First-principles data

When a (110)-oriented surface of tetragonal GaLa<sub>3</sub>O (P4/mmm, no. 123) (thickness t = 8.0 Å) is calculated with rMS-RPBEl, the work function is 2.51 eV.
When tetragonal InPt<sub>6</sub>W (P4/mmm, no. 123) is calculated with r2SCAN+SOC, the density of states within about 0.4 eV of the Fermi level is 0.581 states/eV per atom.
We ran HSEsol on a freestanding sheet of orthorhombic BrOSc (Pmmn, no. 59) (3 layers thick) and found that its computed band gap is 4.73 eV.
We ran PET-MAD-S 1.6 (machine-learned potential) on a (010)-oriented surface of monoclinic AsIn<sub>3</sub>Sb<sub>2</sub> (C2/m, no. 12) (thickness t = 8.9 Å) and found that its surface energy is 0.34 J/m².